Mg$_{2}$RhGa intermetallic (No. 194) was studied in r2SCAN+SOC, where its DOS near E$_{F}$ (about ±0.4 eV) equals 0.501 states/eV per atom.